Calculated properties

- MgPd2PtO6 (Cmmm), (110) facet, outermost layer O, subsurface O and MgPd: r2SCAN meta-GGA electron work function 7.80 eV